Computed values

SG4 run on AgCu₂SbSe₄ (I-42m), neutral Ag on the Se site (Ag(Se)), 32-atom supercell, referenced to the pure elements (remark: doubtful: it includes the strain energy of another functional's geometry) finished: energy of formation = 1.17 eV
HSE12s run on Mg3Au2Zn (P4/mmm), neutral Mg vacancy (next to 4 Au, 6 Mg and 4 Zn), 24-atom cell finished: mean density of states in a window of roughly ±0.4 eV centred on E_F = 0.249 states/eV per atom